## clean TiSi$_2$(001) with the C54 structure, reaction Hf(NMe2)4 → Hf(NMe2)3* + NMe2* (Hf(NMe2)4 = tetrakis(dimethylamido)hafnium) at a full inhibitor layer of 3-hexyne (bound by hexyne → C6H9* + H*; 2.6 per nm²), 1.57 nm² cell
optB88-vdW//r2SCAN+rVV10 results
remark: not checked against measurements; the slab has a lower form
E$_{TS}$ − E(separated reactants): 1.73 eV
reaction barrier from the adsorbed state: 2.57 eV
shift of the transition-state energy by the inhibitor, inhibited less uninhibited surface, each at its best site: 4.44 eV
reaction energy to the adsorbed products, relative to the separated reactants: 1.43 eV

## amorphous SiO2 with 4.1 OH per nm², reaction O-[C5H13O2Si]* + Hf(NMe2)4 → O-Hf(NMe2)3* + [C5H13O2Si]NMe2 (Hf(NMe2)4 = tetrakis(dimethylamido)hafnium) at a full inhibitor layer of trimethoxy(propyl)silane (bound by Si(nPr)(OMe)3 + H* → SiC5H13O2* + CH4O; 2.8 per nm²), 1.45 nm² cell
ωB97M-V//r2SCAN+rVV10 results
remark: not checked against measurements; one patch of a glass that a learned potential made; the slab has a lower form
E$_{TS}$ − E(separated reactants): 1.53 eV
reaction barrier from the adsorbed state: 2.29 eV
reaction energy to the adsorbed products, relative to the separated reactants: 0.39 eV
E(separated products) − E(separated reactants): 0.06 eV

## W(110) (clean surface), reaction HfCp(NMe2)3 → C11H22HfN3* + H* (by C-H scission; HfCp(NMe2)3 = (cyclopentadienyl)tris(dimethylamido)hafnium) at a full inhibitor layer of acetylacetone (enol) (bound by Hacac → C5H7O2* + ½ H2; 2.7 per nm²), 1.48 nm² cell
optB88-vdW//r2SCAN+rVV10 results
remark: not checked against measurements
E$_{TS}$ − E(separated reactants): 1.44 eV
reaction barrier from the adsorbed state: 2.41 eV
shift of the transition-state energy by the inhibitor, inhibited less uninhibited surface, each at its best site: 3.96 eV

## Mo(110) (clean surface), reaction [C4H7O]* + Mo(NtBu)2(NMe2)2 → NMe2* + [C4H7O]Mo(NtBu)2(NMe2)* (Mo(NtBu)2(NMe2)2 = bis(tert-butylimido)bis(dimethylamido)molybdenum) at a full inhibitor layer of butanal (bound by butanal → C4H7O* + ½ H2; 5.9 per nm²), 1.54 nm² cell
r2SCAN+rVV10 results
remark: not checked against measurements; a structure isn't fully relaxed; from a constrained structure, not a true saddle
E$_{TS}$ − E(separated reactants): 5.51 eV
reaction barrier from the adsorbed state: 6.20 eV

## amorphous TiO$_2$ surface bearing 4.1 OH groups per nm², reaction [C4H10O3P]H* + HfCl4 → [C4H10O3P]HfCl3* + HCl at a full inhibitor layer of butylphosphonic acid (bound by BuPO3H2 + OH* → PC4H10O3* + H2O; 3.4 per nm²), less one molecule per cell,, 1.46 nm² cell
HSE06-D3(BJ)//r2SCAN+rVV10 results
remark: not checked against measurements; an unconfirmed saddle; one patch of a glass that a learned potential made; the reference layer relaxed to a lower form
E$_{TS}$ − E(separated reactants): -0.76 eV
reaction barrier from the adsorbed state: 0.68 eV

## amorphous HfO$_2$ surface bearing 6.7 OH groups per nm², reaction O-H* + Hf(NMe2)4 → O-Hf(NMe2)3* + HNMe2 (Hf(NMe2)4 = tetrakis(dimethylamido)hafnium) at a full inhibitor layer of butylphosphonic acid (bound by BuPO3H2 + OH* → PC4H10O3* + H2O; 3.3 per nm²), 1.19 nm² cell
rev-vdW-DF2//r2SCAN+rVV10 results
remark: not checked against measurements; from a constrained structure, not a true saddle; one patch of a glass that a learned potential made
E$_{TS}$ − E(separated reactants): 1.88 eV
reaction barrier from the adsorbed state: 2.58 eV
shift of the transition-state energy by the inhibitor, inhibited less uninhibited surface, each at its best site: 3.55 eV

## OH-covered wurtzite CoO(0001) (5.7 bridging OH/nm²) as a model for the native oxide on Co, reaction O-H* + Ru(EtCp)2 → O-Ru(EtCp)* + EtCpH (Ru(EtCp)2 = bis(ethylcyclopentadienyl)ruthenium) at a full inhibitor layer of aniline (bound by aniline + OH* → C6H6N* + H2O; 3.6 per nm²), less one molecule per cell,, 1.40 nm² cell
r2SCAN+rVV10 results
remark: not checked against measurements; the reference layer relaxed to a lower form
E$_{TS}$ − E(separated reactants): 2.29 eV
reaction barrier from the adsorbed state: 3.38 eV
shift of the transition-state energy by the inhibitor, inhibited less uninhibited surface, each at its best site: 1.46 eV
reaction energy to the adsorbed products, relative to the separated reactants: 1.10 eV
E(separated products) − E(separated reactants): 1.68 eV

## amorphous Al$_2$O$_3$ surface bearing 7.2 OH groups per nm², reaction O-[C3H7Cl2Si]* + MoO2Cl2 → O-MoOCl2(O[C3H7Cl2Si])* at a full inhibitor layer of trichloro(propyl)silane (bound by Si(nPr)Cl3 + H* → SiC3H7Cl2* + HCl; 2.7 per nm²), 1.11 nm² cell
r2SCAN+rVV10 results
remark: not checked against measurements; an unconfirmed saddle; one patch of a glass that a learned potential made; the slab has a lower form
E$_{TS}$ − E(separated reactants): 0.29 eV
reaction barrier from the adsorbed state: 1.03 eV

## clean TiN (100) facet, reaction [C4H9S]* + Ru(tmm)(CO)3 → [C4H9S]Ru(tmm)(CO)2* + CO (Ru(tmm)(CO)3 = tricarbonyl(trimethylenemethane)ruthenium) at a full inhibitor layer of butanethiol (bound by BuSH → C4H9S* + ½ H2; 5.6 per nm²), less one molecule per cell,, 1.78 nm² cell
optB88-vdW//r2SCAN+rVV10 results
remark: not checked against measurements; from a constrained structure, not a true saddle; the reference layer relaxed to a lower form
E$_{TS}$ − E(separated reactants): 2.69 eV
reaction barrier from the adsorbed state: 3.29 eV

## hydroxylated m-ZrO$_2$($\bar{1}$11) slab carrying 4.5 bridging OH per nm², reaction MoO2Cl2 → MoO2Cl* + Cl*, 1.33 nm² cell
optB88-vdW//r2SCAN+rVV10 results
remark: r2SCAN+rVV10 missed its lab check on barriers; other bonds change too
E$_{TS}$ − E(separated reactants): -1.88 eV

## Si$_{44}$N$_{62}$H$_{26}$ model of a-SiN:H with 20% hydrogen content, reaction Si-H + HF → Si-F + H2 of one molecule with one Si-H bond, mean over 3 typical bonds
rev-vdW-DF2 on r2SCAN+rVV10 geometries results
remark: barely checked against measurements; the glass is a bond-switching model; probably about 0.2 eV too low, to judge by coupled cluster on molecules
E$_{TS}$ (vs. free gas + empty glass): 1.24 eV
activation energy relative to the molecule's lowest-energy state next to the bond: 1.63 eV

## Cu(111) (clean surface), reaction Hf(NMe2)4 → C8H23HfN4* + H* (by C-H scission; Hf(NMe2)4 = tetrakis(dimethylamido)hafnium) at a full inhibitor layer of trichloro(propyl)silane (bound by Si(nPr)Cl3 → SiC3H7Cl2* + Cl*; 2.0 per nm²), less one molecule per cell,, 1.48 nm² cell
rev-vdW-DF2//r2SCAN+rVV10 results
remark: not checked against measurements; the inhibitors move aside, over an unknown barrier
E$_{TS}$ − E(separated reactants): -0.47 eV
reaction barrier from the adsorbed state: 0.64 eV
reaction energy to the adsorbed products, relative to the separated reactants: -0.98 eV

## a-Si$_3$N$_4$ with 4.3 NH$_2$/nm² and 4.3 NH/nm², reaction N-H* + Hf(OtBu)4 → N-Hf(OtBu)3* + tBuOH (Hf(OtBu)4 = tetrakis(tert-butoxo)hafnium) at a full inhibitor layer of acetic acid (bound by AcOH + NH2* → C2H3O2* + NH3; 4.3 per nm²), 1.16 nm² cell
HSE06-D3(BJ)//r2SCAN+rVV10 results
remark: not checked against measurements; from a constrained structure, not a true saddle; its edge-sharing tetrahedra may be unusually reactive; one patch of a glass that a learned potential made; the slab has a lower form
E$_{TS}$ − E(separated reactants): 1.87 eV
shift of the transition-state energy by the inhibitor, inhibited less uninhibited surface, each at its best site: 2.88 eV

## Ru(0001) (clean surface), reaction Ru(cymene)(chd) → Ru(cymene)* + chd* (Ru(cymene)(chd) = (1,3-cyclohexadiene)(p-cymene)ruthenium), 1.01 nm² cell
r2SCAN+rVV10 results
remark: this method missed its lab check on barriers; a higher saddle may lie on the way; crowded by its periodic images
E$_{TS}$ − E(separated reactants): -2.81 eV
highest barrier measured from an on-path minimum: 0.86 eV

## Si$_{30}$C$_{10}$O$_{55}$H$_{30}$ model of organosilicate glass (SiCOH) with a methyl-to-silicon ratio of 1:3, reaction Si-CH3 + H2O → Si-OH + CH4 of one molecule with one Si-CH3 bond, at one 1.83 Å bond picked for a low transition state, with the attacked Si bonded to 3 O and 1 C, and the leaving C to 3 H and 1 Si at angles of 110°, 111° and 112° to the bond
PBE0-D3(BJ) on r2SCAN+rVV10 geometries results
remark: barely checked against measurements; the glass is a bond-switching model; probably about 0.2 eV too low, to judge by coupled cluster on molecules
E$_{TS}$ (vs. free gas + empty glass): 1.56 eV
activation energy relative to the molecule's lowest-energy state next to the bond: 1.46 eV

## a-SiCN:H (39 at.% H, Si$_{36}$N$_{22}$C$_{28}$H$_{54}$), reaction Si-H + HCl → Si-Cl + H2 of one molecule with one Si-H bond, at one 1.49 Å bond picked as typical, with the attacked Si bonded to 2 H and 2 C, and the leaving H to 1 Si
r2SCAN+rVV10 results
remark: barely checked against measurements; the glass is a bond-switching model; probably about 0.2 eV too low, to judge by coupled cluster on molecules
E$_{TS}$ (vs. free gas + empty glass): 0.88 eV
activation energy relative to the molecule's lowest-energy state next to the bond: 1.50 eV